Calculations on Hf0.5Zr0.5O2 in the polar orthorhombic (Pca2₁) phase with anion-site N (3.12%) and compensating vacancies on 1.56% of the O sites (epitaxially strained to the (111) plane of the polar phase at 0% biaxial strain, in its own lowest-energy orientation, single Hf16Zr16O61N2 SQS) with DFT-PBEsol (remark: not checked against measurements) yield a smallest of the three pseudocubic lattice parameters of 5.037 Å, a second-longest pseudocubic lattice parameter of 5.073 Å and a pseudocubic long-axis length of 5.247 Å. With DFT-HSE06, we obtain for lanthanum–yttrium co-doped tetragonal Hf0.5Zr0.5O2 (P42/nmc), on 6.25% and 6.25% of cation sites respectively, with 3.12% of O sites vacant as compensation (cell and ions relaxed to zero stress, single Hf14Zr14La2Y2O62 SQS cell) (remark: not checked against measurements; the tetragonal cell is distorted, and is tetragonal only on average) a smallest of the three pseudocubic lattice parameters of 5.133 Å, a second-longest pseudocubic lattice parameter of 5.142 Å and a pseudocubic long-axis length of 5.171 Å. Calculations on the P21/c monoclinic phase of HfO2 with Mg dopants on 3.12% of cation sites and W co-dopants on 3.12% (cell and ions relaxed to zero stress, single Hf30MgWO64 SQS cell) with DFT-HSE06 (remark: not checked against measurements) yield a smallest of the three pseudocubic lattice parameters of 5.120 Å, a second-longest pseudocubic lattice parameter of 5.161 Å and a pseudocubic long-axis length of 5.299 Å. Calculations on polar orthorhombic (Pca21) Hf0.5Zr0.5O2 with Y on 12.5% of the cation sites and compensating vacancies on 3.12% of the O sites (clamped to the polar phase's (001) plane at +2% biaxial strain, in its own lowest orientation, one quasi-random Hf14Zr14Y4O62 cell) with DFT-PBEsol (remark: not checked against measurements) yield a smallest of the three pseudocubic lattice parameters of 5.014 Å, a second-longest pseudocubic lattice parameter of 5.174 Å and a pseudocubic long-axis length of 5.350 Å. With DFT-PBEsol, we obtain for antipolar HfO2 (orthorhombic, Pbca, No. 61) with site occupancies of 3.12% Y (cation) and 1.56% H (anion) (cell and ions relaxed to zero stress, single Hf31YO63H SQS cell) (remark: not checked against measurements) a smallest of the three pseudocubic lattice parameters of 4.999 Å, a second-longest pseudocubic lattice parameter of 5.056 Å and a pseudocubic long-axis length of 5.221 Å. With r2SCAN+rVV10, we obtain for polar orthorhombic (Pca21) Hf0.5Zr0.5O2 with Sn on 6.25% of the cation sites (clamped to the polar phase's (001) plane at 0% biaxial strain, in its own lowest orientation, one quasi-random Hf15Zr15Sn2O64 cell) (remark: not checked against measurements) a smallest of the three pseudocubic lattice parameters of 5.036 Å, a second-longest pseudocubic lattice parameter of 5.065 Å and a pseudocubic long-axis length of 5.255 Å. With DFT-PBEsol, we obtain for antipolar Pbca-Hf0.5Zr0.5O2 with 3.12% of the host cations replaced by zinc and 3.12% by tungsten (cell and ions relaxed to zero stress, single Hf15Zr15ZnWO64 SQS cell) (remark: not checked against measurements) a smallest of the three pseudocubic lattice parameters of 5.000 Å, a second-longest pseudocubic lattice parameter of 5.055 Å and a pseudocubic long-axis length of 5.222 Å. Calculations on Pca2₁ HfO2 with 6.25% Y on cation sites, compensated by vacancies on 1.56% of O sites (epitaxially strained to the (001) plane of the polar phase at +2% biaxial strain, in its own lowest-energy orientation, single Hf30Y2O63 SQS) with DFT (LDA) (remark: not checked against measurements) yield a smallest of the three pseudocubic lattice parameters of 4.930 Å, a second-longest pseudocubic lattice parameter of 5.092 Å and a pseudocubic long-axis length of 5.298 Å. With r2SCAN+rVV10, we obtain for Pca2₁ ZrO2 with 6.25% La on cation sites, compensated by vacancies on 1.56% of O sites (epitaxially strained to the (001) plane of the polar phase at 0% biaxial strain, in its own lowest-energy orientation, single Zr30La2O63 SQS) (remark: not checked against measurements) a smallest of the three pseudocubic lattice parameters of 5.087 Å, a second-longest pseudocubic lattice parameter of 5.129 Å and a pseudocubic long-axis length of 5.300 Å. Calculations on Sn-doped t-ZrO2 (P42/nmc, 6.25% Sn on cation sites) (epitaxially strained to the (111) plane of the polar phase at +2% biaxial strain, in its own lowest-energy orientation, single Zr30Sn2O64 SQS) with r2SCAN+rVV10 (remark: not checked against measurements; the tetragonal cell is distorted, and is tetragonal only on average) yield a smallest of the three pseudocubic lattice parameters of 5.109 Å, a second-longest pseudocubic lattice parameter of 5.113 Å and a pseudocubic long-axis length of 5.261 Å. With DFT-r2SCAN, we obtain for nonpolar orthorhombic Pbcn HfO2 co-doped with 12.5% Gd on the cation sublattice and 6.25% F on the anion sublattice (cell and ions relaxed to zero stress, single Hf28Gd4O60F4 SQS cell) (remark: not checked against measurements) a smallest of the three pseudocubic lattice parameters of 4.997 Å, a second-longest pseudocubic lattice parameter of 5.243 Å and a pseudocubic long-axis length of 5.685 Å. With DFT-PBEsol, we obtain for Pca2₁ HfO2 with 6.25% Gd on cation sites, compensated by vacancies on 1.56% of O sites (epitaxially strained to the (001) plane of the polar phase at 0% biaxial strain, in its own lowest-energy orientation, single Hf30Gd2O63 SQS) (remark: not checked against measurements) a smallest of the three pseudocubic lattice parameters of 5.036 Å, a second-longest pseudocubic lattice parameter of 5.075 Å and a pseudocubic long-axis length of 5.247 Å. With r2SCAN+rVV10, we obtain for tetragonal (P42/nmc) Hf0.25Zr0.75O2 with Mg on 6.25% of the cation sites and compensating vacancies on 3.12% of the O sites (stress-free, one quasi-random Zr23Hf7Mg2O62 cell) (remark: not checked against measurements) a smallest of the three pseudocubic lattice parameters of 5.072 Å, a second-longest pseudocubic lattice parameter of 5.078 Å and a pseudocubic long-axis length of 5.157 Å. With DFT (LDA), we obtain for the P21/c monoclinic phase of HfO2 with La dopants on 9.38% of cation sites and V co-dopants on 9.38% (cell and ions relaxed to zero stress, single Hf26La3V3O64 SQS cell) (remark: not checked against measurements) a smallest of the three pseudocubic lattice parameters of 5.072 Å, a second-longest pseudocubic lattice parameter of 5.145 Å and a pseudocubic long-axis length of 5.278 Å. Calculations on Pca2₁ Hf0.5Zr0.5O2 with 6.25% Gd on cation sites, compensated by vacancies on 1.56% of O sites (epitaxially strained to the (001) plane of the polar phase at +2% biaxial strain, in its own lowest-energy orientation, single Hf15Zr15Gd2O63 SQS) with DFT-r2SCAN (remark: not checked against measurements) yield a smallest of the three pseudocubic lattice parameters of 5.017 Å, a second-longest pseudocubic lattice parameter of 5.172 Å and a pseudocubic long-axis length of 5.390 Å. With DFT (LDA), we obtain for polar orthorhombic (Pca21) HfO2 with In on 6.25% of the cation sites and compensating vacancies on 1.56% of the O sites (clamped to the polar phase's (111) plane at +2% biaxial strain, in its own lowest orientation, one quasi-random Hf30In2O63 cell) (remark: not checked against measurements) a smallest of the three pseudocubic lattice parameters of 5.027 Å, a second-longest pseudocubic lattice parameter of 5.042 Å and a pseudocubic long-axis length of 5.235 Å. With DFT-r2SCAN, we obtain for Sr-doped antipolar orthorhombic Pbca Hf0.5Zr0.5O2 with 6.25% Sr on the cation sites and 3.12% charge-compensating O vacancies on the O sites (epitaxially strained to the (001) plane of the polar phase at -2% biaxial strain, in its own lowest-energy orientation, single Hf15Zr15Sr2O62 SQS) (remark: not checked against measurements) a smallest of the three pseudocubic lattice parameters of 4.957 Å, a second-longest pseudocubic lattice parameter of 5.184 Å and a pseudocubic long-axis length of 5.291 Å. Calculations on La-doped antipolar orthorhombic Pbca HfO2 with 12.5% La on the cation sites and 3.12% charge-compensating O vacancies on the O sites (epitaxially strained to the (111) plane of the polar phase at -2% biaxial strain, in its own lowest-energy orientation, single Hf28La4O62 SQS) with DFT (LDA) (remark: not checked against measurements) yield a smallest of the three pseudocubic lattice parameters of 4.973 Å, a second-longest pseudocubic lattice parameter of 5.076 Å and a pseudocubic long-axis length of 5.192 Å. Calculations on Al-doped antipolar orthorhombic Pbca HfO2 with 12.5% Al on the cation sites and 3.12% charge-compensating O vacancies on the O sites (epitaxially strained to the (001) plane of the polar phase at 0% biaxial strain, in its own lowest-energy orientation, single Hf28Al4O62 SQS) with DFT-r2SCAN (remark: not checked against measurements) yield a smallest of the three pseudocubic lattice parameters of 4.982 Å, a second-longest pseudocubic lattice parameter of 4.999 Å and a pseudocubic long-axis length of 5.278 Å. Calculations on antipolar Pbca-HfO2 with 3.12% of the host cations replaced by strontium and 3.12% by tungsten (cell and ions relaxed to zero stress, single Hf30SrWO64 SQS cell) with DFT-r2SCAN (remark: not checked against measurements) yield a smallest of the three pseudocubic lattice parameters of 5.020 Å, a second-longest pseudocubic lattice parameter of 5.078 Å and a pseudocubic long-axis length of 5.237 Å. Calculations on antipolar Pbca-HfO2 with 3.12% of the host cations replaced by barium and 3.12% by tungsten (cell and ions relaxed to zero stress, single Hf30BaWO64 SQS cell) with DFT-r2SCAN (remark: not checked against measurements) yield a smallest of the three pseudocubic lattice parameters of 5.029 Å, a second-longest pseudocubic lattice parameter of 5.087 Å and a pseudocubic long-axis length of 5.245 Å. Calculations on antipolar Pbca-Hf0.5Zr0.5O2 with 3.12% of the host cations replaced by strontium and 6.25% by tantalum (cell and ions relaxed to zero stress, single Zr15Hf14Ta2SrO64 SQS cell) with r2SCAN+rVV10 (remark: not checked against measurements) yield a smallest of the three pseudocubic lattice parameters of 5.019 Å, a second-longest pseudocubic lattice parameter of 5.075 Å and a pseudocubic long-axis length of 5.246 Å. Calculations on Hf0.5Zr0.5O2 (Pca2₁) (epitaxially strained to the (011) plane of the polar phase at +3% biaxial strain, in its own lowest-energy orientation, single Hf16Zr16O64 SQS) with DFT (LDA) (remark: not checked against measurements) yield a smallest of the three pseudocubic lattice parameters of 5.004 Å, a second-longest pseudocubic lattice parameter of 5.041 Å and a pseudocubic long-axis length of 5.354 Å. With r2SCAN+rVV10, we obtain for antipolar Pbca-ZrO2 with 12.5% of the host cations replaced by scandium and 6.25% by molybdenum (cell and ions relaxed to zero stress, single Zr26Sc4Mo2O64 SQS cell) (remark: not checked against measurements) a smallest of the three pseudocubic lattice parameters of 5.015 Å, a second-longest pseudocubic lattice parameter of 5.066 Å and a pseudocubic long-axis length of 5.243 Å. With DFT-r2SCAN, we obtain for the monoclinic P21/c phase of HfO2 with 3.12 cat.% Mg, a compensating O-vacancy site fraction of 1.56% and an uncompensated one of 1.56% (cell and ions relaxed to zero stress, single Hf31MgO62 SQS cell) (remark: not checked against measurements) a smallest of the three pseudocubic lattice parameters of 5.115 Å, a second-longest pseudocubic lattice parameter of 5.170 Å and a pseudocubic long-axis length of 5.287 Å. Calculations on Na-doped tetragonal (P42/nmc) ZrO2 with Na on 6.25% of cation sites and compensating vacancies on 4.69% of O sites (cell and ions relaxed to zero stress, single Zr30Na2O61 SQS cell) with r2SCAN+rVV10 (remark: not checked against measurements) yield a smallest of the three pseudocubic lattice parameters of 5.096 Å, a second-longest pseudocubic lattice parameter of 5.097 Å and a pseudocubic long-axis length of 5.152 Å. With DFT-PBEsol, we obtain for antipolar orthorhombic (Pbca) Hf0.5Zr0.5O2 with La on 12.5% of the cation sites and compensating vacancies on 3.12% of the O sites (clamped to the polar phase's (111) plane at 0% biaxial strain, in its own lowest orientation, one quasi-random Hf14Zr14La4O62 cell) (remark: not checked against measurements) a smallest of the three pseudocubic lattice parameters of 5.076 Å, a second-longest pseudocubic lattice parameter of 5.161 Å and a pseudocubic long-axis length of 5.276 Å. With DFT (LDA), we obtain for Sr-doped antipolar orthorhombic Pbca Hf0.5Zr0.5O2 with 3.12% Sr on the cation sites and 1.56% charge-compensating O vacancies on the O sites (epitaxially strained to the (111) plane of the polar phase at +1% biaxial strain, in its own lowest-energy orientation, single Zr16Hf15SrO63 SQS) (remark: not checked against measurements) a smallest of the three pseudocubic lattice parameters of 5.010 Å, a second-longest pseudocubic lattice parameter of 5.061 Å and a pseudocubic long-axis length of 5.230 Å.